Simulation summary

gas-phase formation of MoO2(SiHCl2)F and HF from MoO2F2 and SiH2Cl2 by silylation; ωB97M-V//ωB97X-D3(BJ) (remark: not checked against measurements; a species has a lower, rearranged form); heat of reaction ΔH at 298 K: 115.9 kJ/mol; ΔG of reaction at 100 °C and 1 bar: 119.9 kJ/mol; ΔG of reaction at 200 °C and 1 bar: 121.8 kJ/mol; ΔG of reaction at 300 °C and 1 bar: 123.7 kJ/mol; ΔG of reaction at 400 °C and 1 bar: 125.7 kJ/mol
β-Si3N4(0001) slab terminated by 6.0 NH2 and 6.0 NH per square nanometer of surface, Ti atom (in C6H18N3Ti; bonded to 3 N, and to N of the surface) of the adsorbed product of the step N-H* + Ti(NMe2)4 → N-Ti(NMe2)3* + HNMe2, adsorption density 0.67 nm⁻²; r2SCAN ΔSCF on r2SCAN+rVV10 geometries (remark: not checked against measurements; the product may have lower forms; less sure, as electrons probably drifted into a level that the hole pulls down; less sure for a transition metal in a compound); core-level Ti 2p3/2 binding-energy shift (relative to Ti bonded to 4 N in gaseous Ti(NMe2)4): -0.58 eV; final-state (screening) part of the Ti 2p3/2 shift (relative to Ti bonded to 4 N in gaseous Ti(NMe2)4): -0.85 eV
conversion of SiH4* + F* into SiH3* + HF* on the Si-terminated IrSi(011) slab (bulk cell with b < a < c); harmonic transition-state theory on RPBE//rev-vdW-DF2; log10 k_fwd (s⁻¹ per site, unit coverages) at 200 °C: -6.5; log10 k_fwd (s⁻¹ per site, unit coverages) at 300 °C: -3.3; log10 k_fwd (s⁻¹ per site, unit coverages) at 400 °C: -1.1; 300 °C reverse rate constant per site at unit coverages, log10(k/s⁻¹): -0.1
O vacancy capturing one H in amorphous Ga-Zn-O (Ga:Zn = 1:1), 0 charge state, H–Ga bond length 1.55 Å, shortest H···O distance 2.54 Å; DFT (r2SCAN) (remark: a learned potential made the glass); Bader charge on H: -0.35 e
an isolated pair of neutral Mg and Nb atoms, lowest electronic state found, head-on collision, by centre-of-mass energy; scalar-relativistic ωB97M-V (remark: not checked against measurements); distance of closest approach at 1000 eV: 0.4997 angstrom; distance of closest approach at 3000 eV: 0.3275 angstrom
aluminum (111) surface, bare before adsorption, with 7.3 × 10¹⁴ Br atoms/cm² adsorbed, simulation cell with a 0.83 nm² cross-section parallel to the surface; r2SCAN+rVV10 (remark: a rebuilt layer, which a real surface needn't reach); mean net Bader charge before modification, lifted surface Al atoms bonded to 4 added Br atoms: 0.01 e; final mean Bader charge on lifted surface Al with 4 bonds to added Br: 2.37 e
Ir(111)-(2×2) with 0.25 ML of O in fcc sites, C atom (bonded to H, 2 C and Zr; one of 5 alike) of intact adsorbed ZrCp(NMe2)3, adsorption density 0.98 nm⁻²; PBEsol ΔSCF on r2SCAN+rVV10 geometries (remark: its lab check passed, but had no case like this); carbon 1s electron binding energy below the Fermi level after calibration against a single experimental peak: 284.50 eV
aqueous cleavage of the Si-Si bond of Si(AsH2)(SiH3)(OH)-SiH3 (a cluster model of silicon with arsenic) by F⁻, 1 M etchant, 3 more waters treated explicitly, associative channel; ωB97M-V/SMD//B3LYP-D4 (remark: this method missed its lab check); reactant-complex free energy at 25 °C, referenced to the free reactants: 22.8 kJ/mol; G_rel of the 1st TS (forming Si–F bond, 25 °C, zero at separated reactants): 38.9 kJ/mol; free energy of the adduct intermediate relative to the isolated reactants at 25 °C: 27.0 kJ/mol; TS2 free energy referenced to the infinitely separated reactants (Si–Si bond rupture and H transfer, 25 °C): 66.5 kJ/mol; G(product complex) − G(separated reactants) at 25 °C: -61.3 kJ/mol
amorphous InGaZnO_x (In/Ga/Zn molar ratio 2/1/1), In atom (bonded to 6 O at 2.10 to 2.29 Å), defect-free, melt-quenched sample 6; r2SCAN with semicore states (remark: such values missed their lab check, which had only other elements; a learned potential made the glass); C_Q(¹¹⁵In): 151 MHz
surface step cyclo[CH(SiCl2)CHCHCHCH]* → cyclo[CH(SiCl)CHCHCHCH]* + Cl* on the Ru/Si-terminated CsCl-type RuSi(110) surface; harmonic transition-state theory on rev-vdW-DF2 (remark: this method missed its lab check on barriers); log10 of the forward rate coefficient in s⁻¹ at 200 °C: 6.1; log10 of the forward rate coefficient in s⁻¹ at 300 °C: 7.3; log10 of the forward rate coefficient in s⁻¹ at 400 °C: 8.1; 300 °C reverse rate constant per site at unit coverages, log10(k/s⁻¹): 9.3
oxidative attack of H2O2 together with NH3 on the Si–Si bond of the silicon model cluster Si(OH)3-SiH3 in water, nonconcerted oxidation, 3 additional explicit H₂O, 1 M preformed etchant complex; PBE0-D3(BJ)/SMD//B3LYP-D4 (remark: this method missed its lab check); reactant-complex free energy at 25 °C, referenced to the free reactants: 18.2 kJ/mol; G_rel of the 1st TS (forming Si–O bond, 25 °C, zero at separated reactants): 49.5 kJ/mol; free energy of the adduct intermediate relative to the isolated reactants at 25 °C: 33.9 kJ/mol; free energy of the second transition state (Si–O bond forming, Si–Si and O–O bonds breaking, hydrogen transfer) with respect to the isolated reactants at 25 °C: 47.2 kJ/mol; G(product complex) − G(separated reactants) at 25 °C: -507.0 kJ/mol
Ru grown pseudomorphically on Ta(110); DFT (PBEsol) (remark: the same calculation in r2SCAN+rVV10 missed its lab check on wetting); energy change per atom on transferring metal from its unstrained bulk to monolayer 1 (negative when it wets): -0.09 eV; ΔE_f (ML 2) per atom vs. unstrained bulk metal: 0.88 eV; ΔE_f (ML 3) per atom vs. unstrained bulk metal: 0.42 eV; formation energy of the first monolayer per unit area, from the bulk metal and the bare substrate: -0.19 J/m^2; −E_ads per atom for the first monolayer, relative to free atoms (positive = bound): 7.86 eV; ΔE_bury per atom (first ML beneath one substrate layer): -0.04 eV